Calculated properties

Crystal, Symmetry, Case, Functional, Result
Na3SiO4, P1, -, "a learned potential, on a structure that the potential relaxed and DFT didn't", "volume after relaxation with a machine-learning interatomic potential instead of DFT 12.17 Å³ per atom; ΔE_f with both energy and relaxation from an ML potential instead of DFT -2.281 eV/atom; ML-potential decomposition energy (negative if stable, structure relaxed by the potential and not by DFT) 65 meV per atom"
hexagonal strontium nickelate, -, -, GGA-PBEsol, magnetic moment 0.0 μB per atom
Li3CoFeO5, C2, -, r²SCAN+U, "calculated smallest direct band-gap energy E_g,dir 0.53 eV"
Fe2Cr4TeS7, R3m, -, r²SCAN, volume per atom 18 Å³ per atom
TiNbAlB6, P-6m2, ISPIN = 1, r²SCAN, ΔE_f -0.6 eV/atom
(PCl3)(BrCl), Cm, -, HSE06+D3, "calculated smallest direct band-gap energy E_g,dir 3.94 eV; D_calc 2.34 g/cm³"
LaPSe, Pnma, -, GGA-PBE, ΔE_f -1.5 eV/atom
Cu2ZnSiTe4, I-4, -, r²SCAN+rVV10, volume per atom 26 Å³ per atom
CuPN2, P42/mmc, -, GGA-PBE, ΔE_f 0.0 eV/atom
Na3Ir4Si4, I-43m, -, GGA-PBE, volume per atom 18 Å³ per atom
Li2Mn2O5, C2, -, r²SCAN+U, ΔE_f -2.0 eV/atom
MnPtSe3, R-3, -, r²SCAN+rVV10, volume per atom 21 Å³ per atom
Sc7Mg3Zr2Si8, P2/m, -, r²SCAN, D_calc 3.53 g/cm³; E_compound − E_competing phases 20 meV per atom; crystal binding energy relative to isolated atoms 4.84 eV/atom; density of states at the Fermi level 0.48 per eV per atom
Rb2AgFeCl6, R-3m, -, r²SCAN+rVV10, volume per atom 26 Å³ per atom
GaBr, Pnma, -, r²SCAN+rVV10, calculated VBM–CBM gap 1.4 eV
Ba3GeTeS4, Pnma, -, HSEsol, ΔE_f -1.8 eV/atom
NaPbI3, R3c, -, r²SCAN+rVV10, volume per atom 40 Å³ per atom
lanthanum borate, R-3c, -, DD-r²SCANH with spin-orbit coupling, DD-r2SCANH minimum direct gap minus fundamental gap 0.00 eV
Sr2ScOsO6, P21/c, -, r²SCAN+rVV10, volume per atom 13 Å³ per atom
Rh3Te3BrCl2, C2/m, -, r²SCAN+rVV10, ΔE_f -0.6 eV/atom
Pb7Th3Si6O25, P1, -, r²SCAN, ΔE_f -2.7 eV/atom
sodium hexachlorotitanate, R-3, -, r²SCAN+rVV10, D_calc 2.39 g/cm³; E_compound − E_competing phases 14 meV per atom; crystal binding energy relative to isolated atoms 3.66 eV/atom
Na2Tl4SCl4, P4/mnc, -, DD-r²SCANH with spin-orbit coupling, DD-r2SCANH minimum direct gap minus fundamental gap 0.00 eV
LaAuO, R-3m, -, GGA-PBE, magnetic moment 0.0 μB per atom